First-principles data

| compound | symmetry | system | theory | remark | result |
|---|---|---|---|---|---|
| L12 TiPt3 | Pm-3m | - | DFT (LDA) | doubtful: the average over energy may be far from the value at the Fermi level itself, and can even change the other way | electronic density of states near the Fermi level (within about 0.4 eV) 0.786 states/eV per atom |
| A15 Mo3Si | Pm-3n | Rh substituting for Mo, 1 in 24 | DFT (LDA) | - | electronic density of states near the Fermi level (within about 0.4 eV) 0.552 states/eV per atom |
| NiCu5Al4 | P3m1 | Sn-on-Al substitution (site 1 of 4), with 8.33% tin | DFT-PBEsol | - | electronic density of states near the Fermi level (within about 0.4 eV) 0.494 states/eV per atom; spin polarisation near the Fermi level -7.87 %; highest spin moment of any atom 0.196 μB |
| Ti2NbMn3 | P4/mmm | neutral Mn vacancy (next to 8 Ti), 24-atom simulation cell | DFT-PBEsol | - | electronic density of states near the Fermi level (within about 0.4 eV) 0.965 states/eV per atom; spin polarisation near the Fermi level -13.32 %; total magnetic moment per cell 2.015 μB; highest spin moment of any atom 0.432 μB |
| MgTiPdIn | P4mm | neutral Mg vacancy, 32-atom simulation cell | N12 | - | electronic density of states near the Fermi level (within about 0.4 eV) 0.853 states/eV per atom |
| Co2Ni3Si10 | I4/mmm | Sb substituting for Si (site 3 of 3), 10% Sb | rVV10 | - | electronic density of states near the Fermi level (within about 0.4 eV) 0.294 states/eV per atom |
| Fe2Si | P-3m1 | Bi-on-Si substitution, substituted fraction x = 1/12 | DFT-PBEsol | - | electronic density of states near the Fermi level (within about 0.4 eV) 0.724 states/eV per atom; spin polarisation near the Fermi level 18.78 %; total magnetic moment per cell 25.28 μB; highest spin moment of any atom 2.578 μB |
| AgCu19 | P-1 | neutral Cu vacancy (site 9 of 10), 40-atom simulation cell | SOGGA11 | - | electronic density of states near the Fermi level (within about 0.4 eV) 0.306 states/eV per atom |
| Ti3InN | C2/m | - | DFT-PBEsol | - | electronic density of states near the Fermi level (within about 0.4 eV) 0.695 states/eV per atom |
| Hf2ZrCo | Cmc21 | - | OFR2 | - | electronic density of states near the Fermi level (within about 0.4 eV) 1.180 states/eV per atom |
| L12 PtCu3 | - | Mg-on-Pt substitution, substituted fraction x = 1/8 | DFT-PBEsol | - | electronic density of states near the Fermi level (within about 0.4 eV) 0.363 states/eV per atom |
| Ti5Cu3 | P4/mmm | neutral Ti vacancy (site 3 of 3), 32-atom simulation cell | DFT (LDA) | - | electronic density of states near the Fermi level (within about 0.4 eV) 1.120 states/eV per atom |
| HfZr3Se6Te2 | P3m1 | Sb-on-Se substitution (site 2 of 6), substituted fraction x = 1/24 | r2SCAN+D3(BJ) | - | electronic density of states near the Fermi level (within about 0.4 eV) 0.184 states/eV per atom |
| TiCoAs | Pnma | Zr-on-Ti substitution, substituted fraction x = 1/8 | DFT-r2SCAN | - | electronic density of states near the Fermi level (within about 0.4 eV) 0.505 states/eV per atom |
| Hf2Nb2WC5 | R3m | - | TM | - | electronic density of states near the Fermi level (within about 0.4 eV) 0.287 states/eV per atom |
| SnPt3Se8 | P-3m1 | neutral Se vacancy (site 1 of 4), 36-atom cell | r2SCAN+D3(BJ) | - | electronic density of states near the Fermi level (within about 0.4 eV) 0.213 states/eV per atom |